Calculated properties

r²SCAN run on iron oxychloride (FeOCl) in Pmmn, #59 finished: stiffness matrix element C44 = 4.7 GPa, stiffness matrix element C66 = 54.6 GPa
r²SCAN run on face-centered cubic rhodium finished: stiffness matrix element C44 = 195 GPa, stiffness matrix element C66 = 195 GPa [expt.: C44 184 GPa (fcc, 300 K)]
r²SCAN run on brownmillerite-type Sr2Co2O5 in Ima2, #46 finished: stiffness matrix element C44 = 47.9 GPa, stiffness matrix element C66 = 56.9 GPa
r²SCAN run on Ti3AlC2 in P63/mmc finished: stiffness matrix element C44 = 128 GPa